1. NaSbO2(OH)2 in Fdd2: r2SCAN+rVV10 E_f -1.5 eV per atom
2. B2Ir3Lu in P6/mmm: DFT (PBE) calculated density 15.99 g/cm^3, E_compound − E_competing phases -38 meV/atom, cohesive energy 7.10 eV per atom, DOS(EF) 0.33 per eV per atom